Computed values

O-vacancy defect in amorphous InGaZnO4, simulation cell of 168 atoms, sample ID 1; DD-PBE0 (remark: a learned potential made the glass; not checked against measurements; the highest saddle's energy is only estimated); percolation barrier for migration, referenced to the deepest site, charge +2: 1.58 eV